DFT results

We ran PBEsol on rescaled r2SCAN geometries on boron trapped by the aluminum vacancy in V₂AlC (#194) (B next to 6 V and 6 Al) (remark: not checked against measurements) and found that its E_b of interstitial B to the vacancy (no ZPE, E_b > 0 for attraction) is 2.70 eV and its trapping energy of interstitial boron at the vacancy (positive if trapping is favourable, including r2SCAN zero-point energy) is 2.76 eV. When the reaction H₃PO₄(aq) + Sn(OH)₃(OSnF₂(OH))(aq) → SnF₂(OH)(OP(O)(OH)₂)(aq) + Sn(OH)₄(aq) (undissociated molecules at 1 mol/L in pure water, no explicit solvent) is calculated with PBE0-D3(BJ)/SMD//B3LYP-D4 (remark: checked against only a few measurements), the reaction Gibbs energy Δ_rG at 25 °C is -6.6 kJ/mol. We ran ωB97M-V/SMD//B3LYP-D4 with 12 explicit outer waters on the formation of [Rh(NH₃)₅(H₂O)]³⁺ from [Rh(NH₃)₄(H₂O)₂]³⁺ and NH₃ in water with loss of H₂O (remark: this method missed its lab check; the method's mean absolute error on like measurements is 2.5 log units) and found that its log10 K_assoc at T = 25 °C is 8.7 and its standard Gibbs free energy change for the reaction at 25 °C is -49.8 kJ/mol. We ran r²SCAN on F on C's site next to Ga on Si's site in 4H-SiC (P63mc) (4H polytype, charge 0, on the Si site with 4 C at 1.89 to 1.90 Å and the C site with 4 Si at 1.89 Å, atom: F with 1 Si at 1.66 Å and 1 Ga at 2.07 Å, part of the defect) and found that its F Bader charge q (ground state) is -0.94 e.